Simulation summary

Calculations on Pb2TiSnO6 in Pmm2 with DFT (LDA) yield an electron effective mass m* of 0.68 m0.
Calculations on AuPb2 in I4/mcm with optB86b-vdW yield a density of states N(E) averaged over approximately EF ± 0.2 eV of 0.391 states/eV per atom.
With SevenNet-l3i5 (machine-learned potential), we obtain for BaSr2O3 in P-3m1 (uniaxial [0001] strain of -3%) an energy relative to the unstrained structure of 6.131 meV atom⁻¹ and a tension-positive uniaxial stress of -3.319 GPa.
Calculations on PdAgCuBi in P3m1 with DFT (LDA) yield a density of states N(E) averaged over approximately EF ± 0.2 eV of 0.396 states/eV per atom.
Calculations on a nanosheet of Sb2S3 (εxx = +4.8%, other strain components zero, x ∥ shortest lattice vector) with DFT (LDA) yield a CBM depth below vacuum of 5.59 eV.
Calculations on Mg3CTe in Pm-3m (-1.6% biaxial strain in the (001) plane) with PBEsol+D3(BJ) yield an energy relative to the unstrained structure of 4.854 meV atom⁻¹ and a mean in-plane stress (negative in compression) of -2.907 GPa.
With DFT (PBEsol), we obtain for HgZnS2 in P6_3mc a G_VRH of 22.60 GPa, a Young's modulus E in the Hill approximation of 60.93 GPa, a stiffness matrix element C11 of 92.16 GPa, a stiffness matrix element C12 of 51.38 GPa and a stiffness matrix element C13 of 48.67 GPa.
With DFT (LDA), we obtain for Na2Cu2SeTe in P4mm (remark: doubtful: the gap is so narrow that the bands may be inverted) an electron effective mass m* of 0.06 m0.
Calculations on GaAl5N6 in P3m1 with MACE-MPA-0 (machine-learned potential) yield a mean atomic volume of 10.8 Å³ per atom.
Calculations on PtTl4 in Im-3m (at p = 4 GPa) with DFT (PBEsol) yield a mean atomic volume of 26.2 Å³ per atom.
Calculations on SnSi3C4 in Amm2 (+1.6% uniaxial deformation along [100], cell otherwise fixed) with DFT (r2SCAN) yield a harmonic mean of the directional hole effective masses of 0.444 m0, an energy relative to the unstrained structure of 3.857 meV atom⁻¹ and a tension-positive uniaxial stress of 6.662 GPa.
Calculations on La2BiAlO6 in Fm-3m with MACE-MPA-0 (machine-learned potential) yield a lowest optical phonon frequency at Γ (imaginary shown as negative) of -264.5 cm^-1.
Calculations on NbWMo2Se8 in P3m1 with LAK yield a calculated energy gap of 0.00 eV.
Calculations on MgAl in R-3m (-3% uniaxial deformation along [1-100], cell otherwise fixed) with PET-OMat-S (machine-learned potential) yield a lowest optical phonon frequency at Γ (imaginary shown as negative) of 140.9 cm^-1.
With MACE-MPA-0 (machine-learned potential), we obtain for MnAuAl4 in I422 (uniaxial [001] strain of -0.75%) an energy relative to the unstrained structure of 0.431 meV atom⁻¹ and a tension-positive uniaxial stress of -1.146 GPa.
With DFT (PBE), we obtain for Cs2BaPbI6 in P4/mmm a lattice constant a of 6.594 Å, a c of 13.17 Å, a density ρ of 3.977 g/cm³ and an avg. NN distance rNN of 3.498 Å.